Q: What does PBEsol+DMFT give for trigonal Mo2B (space group P-31m)?
A: The maximum long-time d-shell magnetic moment in the paramagnetic phase is 0.080 Bohr magnetons, the max. instantaneous d moment is 1.740 Bohr magnetons and the quasiparticle mass enhancement 1/Z is 1.110.

Q: What does PBEsol+DMFT give for tetragonal Al2PtCo2IrMn2 (space group P-4m2)?
A: The maximum long-time d-shell magnetic moment in the paramagnetic phase is 3.630 Bohr magnetons and the max. instantaneous d moment is 3.781 Bohr magnetons.

Task: estimate the PBEsol+DMFT result for tetragonal Pt2MnSc (space group P4/mmm).
Answer: maximum long-time d-shell magnetic moment in the paramagnetic phase 3.654 Bohr magnetons and max. instantaneous d moment 3.784 Bohr magnetons

Q: What does PBEsol+DMFT give for monoclinic AlTi2BaO6 (space group Cm) (-1% uniaxial strain parallel to [001])?
A: The maximum long-time d-shell magnetic moment in the paramagnetic phase is 0.982 Bohr magnetons and the max. instantaneous d moment is 1.385 Bohr magnetons.

Q: What does PBEsol+DMFT give for tetragonal CdFe2Ti (space group P4/mmm)?
A: The maximum long-time d-shell magnetic moment in the paramagnetic phase is 1.047 Bohr magnetons, the max. instantaneous d moment is 1.980 Bohr magnetons and the quasiparticle mass enhancement 1/Z is 2.530.

Q: What does PBEsol+DMFT give for beta-Co (-2% uniaxial strain parallel to [001])?
A: The maximum long-time d-shell magnetic moment in the paramagnetic phase is 0.652 Bohr magnetons, the max. instantaneous d moment is 1.588 Bohr magnetons and the quasiparticle mass enhancement 1/Z is 2.076.

Q: What does PBEsol+DMFT give for tetragonal CoRu4V5 (space group P4/mmm) (-1.5% equibiaxial strain in (001))?
A: The maximum long-time d-shell magnetic moment in the paramagnetic phase is 0.958 Bohr magnetons and the max. instantaneous d moment is 1.928 Bohr magnetons.

Q: What does PBEsol+DMFT give for Ba4NiBiO8 (space group Cmmm) (+4.5% uniaxial strain along [001], other dimensions held)?
A: The maximum long-time d-shell magnetic moment in the paramagnetic phase is 0.710 Bohr magnetons, the max. instantaneous d moment is 1.333 Bohr magnetons and the quasiparticle mass enhancement 1/Z is 3.199.

Task: estimate the PBEsol+DMFT result for tetragonal MnK3Cl5 (space group I4/mcm).
Answer: maximum long-time d-shell magnetic moment in the paramagnetic phase 4.834 Bohr magnetons and max. instantaneous d moment 4.851 Bohr magnetons

Task: estimate the PBEsol+DMFT result for CaNiO2 (space group P4/mmm).
Answer: maximum long-time d-shell magnetic moment in the paramagnetic phase 1.765 Bohr magnetons and max. instantaneous d moment 1.837 Bohr magnetons

Task: estimate the PBEsol+DMFT result for FeMnPtPd2Ni3 (space group Pm).
Answer: maximum long-time d-shell magnetic moment in the paramagnetic phase 3.669 Bohr magnetons and max. instantaneous d moment 3.802 Bohr magnetons

Task: estimate the PBEsol+DMFT result for hexagonal TaCr2TiC2 (space group P6_3/mmc).
Answer: maximum long-time d-shell magnetic moment in the paramagnetic phase 0.353 Bohr magnetons, max. instantaneous d moment 1.929 Bohr magnetons and quasiparticle mass enhancement 1/Z 1.298

Q: What does PBEsol+DMFT give for tetragonal ordered NbW0.5Mo0.5 (space group P4/mmm)?
A: The maximum long-time d-shell magnetic moment in the paramagnetic phase is 0.049 Bohr magnetons, the max. instantaneous d moment is 1.750 Bohr magnetons and the quasiparticle mass enhancement 1/Z is 1.061.

Q: What does PBEsol+DMFT give for hexagonal AgCo7 (space group P-6m2) (+1.2% uniaxial strain parallel to [11-20])?
A: The maximum long-time d-shell magnetic moment in the paramagnetic phase is 0.958 Bohr magnetons, the max. instantaneous d moment is 1.652 Bohr magnetons and the quasiparticle mass enhancement 1/Z is 2.619.

Q: What does PBEsol+DMFT give for C14H16Cu2N8S4 (space group P-1) (at 2 GPa)?
A: The maximum long-time d-shell magnetic moment in the paramagnetic phase is 0.096 Bohr magnetons and the max. instantaneous d moment is 0.428 Bohr magnetons.

Task: estimate the PBEsol+DMFT result for MnPt3 (space group P4/mmm) (remark: not the ground state).
Answer: maximum long-time d-shell magnetic moment in the paramagnetic phase 3.630 Bohr magnetons and max. instantaneous d moment 3.782 Bohr magnetons